Ca₂(OH)₂IBr in #8; r2SCAN meta-GGA; formation energy: -2.1 eV/atom
Sc₂MgCoC in #123; r2SCAN meta-GGA; formation energy: -0.3 eV/atom